Nb5B2P [Fmmm, orthorhombic], C_{P}, 1 in 4; HSE12 (remark: doubtful: the average over energy may be far from the value at the Fermi level itself, and can even change the other way); mean density of states in a window of roughly ±0.4 eV centred on EF: 0.166 states/eV per atom
GaCu3Ca2 [P63/mmc, hexagonal]; DFT-PBEsol; mean density of states in a window of roughly ±0.4 eV centred on EF: 0.470 states/eV per atom
Rh2FeS4 [I41/amd, tetragonal], V_{Rh}^0, 28-atom cell; DFT-r2SCAN; mean density of states in a window of roughly ±0.4 eV centred on EF: 0.604 states/eV per atom
In5CoEr [P4/mmm, tetragonal]; DFT-PBEsol (remark: doubtful); mean density of states in a window of roughly ±0.4 eV centred on EF: 1.212 states/eV per atom
SnNbS2Se2 [P-3m1, trigonal], V_{Se}^0, 24-atom cell; HSE06+D3(BJ); mean density of states in a window of roughly ±0.4 eV centred on EF: 0.128 states/eV per atom
Ni3Pd2Pt2Fe3 [P4mm, tetragonal], Co_{Ni} (next to 4 Fe, 4 Ni and 4 Pt), 16.7% Co; DFT-r2SCAN; mean density of states in a window of roughly ±0.4 eV centred on EF: 0.770 states/eV per atom; spin polarization P close to the Fermi level: -60.04 %; net spin magnetisation per cell: 26.7 μB; largest local magnetic moment (spin contribution): 3.196 μB
Bi2Rh3Se2 [C2/m, monoclinic]; BLYP; mean density of states in a window of roughly ±0.4 eV centred on EF: 0.503 states/eV per atom
Sc5Sb3S [P-31m, trigonal], P_{S}, 1 in 6; HISS; mean density of states in a window of roughly ±0.4 eV centred on EF: 0.508 states/eV per atom
SrRuFeGe2 [I-4m2], Ga substituting for Ge, 10% Ga; DFT-PBEsol; mean density of states in a window of roughly ±0.4 eV centred on EF: 0.746 states/eV per atom; spin polarization P close to the Fermi level: -45.07 %; net spin magnetisation per cell: 8.861 μB; largest local magnetic moment (spin contribution): 1.971 μB
Sc8C3O [R-3m, rhombohedral], W_{Sc} (next to 3 C), 1 in 16; DFT-HSE06; mean density of states in a window of roughly ±0.4 eV centred on EF: 0.437 states/eV per atom
Ni6PdFe [P-6m2, hexagonal], V_{Ni}^0 (site 2 of 2), 24-atom cell; DFT-PBEsol; mean density of states in a window of roughly ±0.4 eV centred on EF: 1.213 states/eV per atom; spin polarization P close to the Fermi level: -61.22 %; net spin magnetisation per cell: 20.53 μB; largest local magnetic moment (spin contribution): 2.949 μB
AlPdMg5 [P4/mmm, tetragonal], Pd_{Al}^0, 56-atom cell; DFT-PBEsol; mean density of states in a window of roughly ±0.4 eV centred on EF: 0.369 states/eV per atom
Pd7Pt3 [P-1, triclinic], Ag_{Pd} (site 1 of 4), 1 in 21; r2SCAN+SOC; mean density of states in a window of roughly ±0.4 eV centred on EF: 1.429 states/eV per atom
SnHgLa4Ag2 [Pmmm, orthorhombic], Sb_{Sn}, 1 in 4; DFT-r2SCAN; mean density of states in a window of roughly ±0.4 eV centred on EF: 0.902 states/eV per atom
In3Fe2Sr [Cmcm, orthorhombic], Cd_{In} (8-fold site), 1 in 12; DFT-r2SCAN (remark: not the ground state); mean density of states in a window of roughly ±0.4 eV centred on EF: 0.602 states/eV per atom; spin polarization P close to the Fermi level: -37.81 %; net spin magnetisation per cell: 21.53 μB; largest local magnetic moment (spin contribution): 2.889 μB
nickel aluminum oxide [I41/amd, tetragonal], P_{Al}, 1 in 8; DFT-PBEsol; mean density of states in a window of roughly ±0.4 eV centred on EF: 0.395 states/eV per atom; spin polarization P close to the Fermi level: -99.60 %; net spin magnetisation per cell: 6 μB; largest local magnetic moment (spin contribution): 1.327 μB
NpOs2Si2 [I4/mmm]; DFT-r2SCAN; mean density of states in a window of roughly ±0.4 eV centred on EF: 0.601 states/eV per atom; spin polarization P close to the Fermi level: 22.29 %; largest local magnetic moment (spin contribution): 3.570 μB
Pt3CoFe4 [C2/m, monoclinic]; r2SCAN+rVV10; mean density of states in a window of roughly ±0.4 eV centred on EF: 0.709 states/eV per atom; spin polarization P close to the Fermi level: -65.79 %; largest local magnetic moment (spin contribution): 3.233 μB
Al5AgNiRhCo2 [Amm2, orthorhombic]; DFT (LDA); mean density of states in a window of roughly ±0.4 eV centred on EF: 0.421 states/eV per atom
ZnAuPdSc [F-43m, cubic], Au_{Pd}^0, 32-atom cell; DFT-PBEsol; mean density of states in a window of roughly ±0.4 eV centred on EF: 0.471 states/eV per atom
Ca2PdCuP2 [P-6m2], neutral O interstitial, 24-atom cell; DFT-r2SCAN; mean density of states in a window of roughly ±0.4 eV centred on EF: 0.203 states/eV per atom
Co3Si [P63/mmc, hexagonal], As_{Si}, 1 in 6; DFT-HSE06; mean density of states in a window of roughly ±0.4 eV centred on EF: 0.521 states/eV per atom
In2Zn3Ba2 [C2/m, monoclinic]; vdW-DF2; mean density of states in a window of roughly ±0.4 eV centred on EF: 0.730 states/eV per atom
ZnAl3Au2Sc3 [Cm, monoclinic]; r2SCAN-L; mean density of states in a window of roughly ±0.4 eV centred on EF: 0.576 states/eV per atom